First-principles data

According to LDA, Y6Ge2Te3Se [No. 5] (remark: doubtful: it includes the strain energy of another functional's geometry) has a ΔEf of -1.43 eV per atom.

According to PBEsol+D3, Te4AsP3Cl4 [P3m1] (remark: doubtful: it relaxed to a cell whose proportions differ from the given one's by over 8%) has a ΔEf of -0.31 eV per atom.

According to PET-OMAD-S (machine-learned potential), Ba5Sb2P2 [Cc] has a ΔEf of -1.02 eV per atom.

At the vdW-DF-C09 level, In2Ga2S3Se [No. 8] (remark: doubtful: it includes the strain energy of another functional's geometry) shows a ΔEf of -0.70 eV per atom.

According to HSE06, MgLa2InN [No. 123] has a ΔEf of -0.81 eV per atom.

At the PET-OMat-S (machine-learned potential) level, C2GeSi5 [No. 156] shows a ΔEf of 0.28 eV per atom.

At the PET-OMAD-S (machine-learned potential) level, HfV2In4 [No. 139] shows a ΔEf of 0.10 eV per atom.

At the r2SCAN level, BaMgPF [No. 129] shows a ΔEf of -2.31 eV per atom.